According to r2SCAN meta-GGA, the (11-20) surface of corundum-type In2O3 in R-3c (5.5 Å film) has an EA of 5.42 eV. When In2O3 (Ia-3) is measured, the electron affinity is 4.5 eV.

According to HSE06 hybrid DFT, the neutral point defect N_i in GaAlNP in #31 (32-atom cell) (remark: doubtful) has a net magnetic moment of the simulation cell (spin only) of 1 μ_B and a maximum atom-resolved spin moment of 0.160 μ_B.

At the HSE06 hybrid DFT level, Sr4MgZnSbAs3 in #8 shows a formation energy from the elements of -1.11 eV/atom.

According to DFT (PBEsol), Cs2Tl3Cl5 in #12 has a V/N of 35.6 Å³ per atom.